Simulation summary

We ran DFT (LDA) on SnAuCo2 (space group P4/mmm) (+2% biaxial strain in the (100) plane) and found that its D(E) averaged from about 0.2 eV below to about 0.2 eV above EF is 0.958 states/eV per atom, its mean Fermi velocity ⟨vF⟩ is 1.812 10⁵ m/s, its spin polarization near the Fermi level is -62.16 %, its largest local magnetic moment (spin contribution) is 0.614 μ_B, its elastic strain energy is 9.906 meV atom⁻¹ and its average in-plane stress (tensile positive) is 5.648 GPa. When MnGeTe3 (space group R-3) (no spin) is calculated with r2SCAN+rVV10 (remark: doubtful: it includes the strain energy of another functional's geometry), the ΔE vs. FM start is 1928 meV per Mn atom.